Simulation summary

Calculations on GaAl4P3As2 (space group No. 8) with DFT (PBEsol) yield a volume of 21.3 Å³ per atom.
Calculations on BiZrSc (space group No. 139) (-3% (110) biaxial strain) with MACE-MPA-0 (machine-learned potential) yield a volume of 23.4 Å³ per atom.
Calculations on BiSb3Te6 (space group No. 15) with DFT (PBEsol) yield a volume of 31.0 Å³ per atom.
Calculations on GaAl2Zn3Au3Ti3 (space group No. 2) (P-1 chemical order, 56% hetero-pairs) with DFT (r2SCAN) yield a volume of 15.6 Å³ per atom.